Calculated properties

formula	symmetry	functional	result
tetragonal AgTaTi2	P4/mmm	r2SCAN	states at the Fermi level 0.71 per eV per atom
tetragonal AuIr3Sn4Sr2	P-4m2	r2SCAN	plasma frequency 3.81 eV; rms Fermi velocity 4.59 ×10⁵ m/s; resistivity times mean free path 16.4 ×10⁻¹⁶ Ω m²; lowest plasma frequency 2.23 eV; highest plasma frequency 4.39 eV; resistivity times mean free path along best axis 12.6 ×10⁻¹⁶ Ω m²